Simulation summary

InAl3As3Sb in P3m1, (11-20) surface, 4.2 Å film | r²SCAN | conduction band minimum below the vacuum level 3.61 eV
P (elemental phosphorus) in No. 164, freestanding sheet, 3-layer-thick film | HSE06+D3(BJ) | conduction band minimum below the vacuum level 4.36 eV